Computed values

| compound | space group | system | theory | binding energy (positive if they attract) (Fermi level at mid-gap) [eV] | binding energy (positive if they attract) (Fermi level at the conduction band's bottom) [eV] |
|---|---|---|---|---|---|
| HfO2 | Pca21 | lanthanum-on-hafnium substitution complexed with an aluminum-on-hafnium substitution (LaHf–AlHf) | HSE | 0.20 | 0.20 |